First-principles data

Crystal  Functional  Remark  Migration energy of the Ti self-interstitial atom (SIA) in the [1-210] direction [eV]  Migration energy of the Ti self-interstitial atom (SIA) in the [10-1-1] direction [eV]
intergranular self-diffusion of titanium along the (10-12)[1-210] symmetrical tilt boundary in its hcp phase  DFT-PBEsol  the same calculation in r2SCAN missed its lab check  0.19  0.43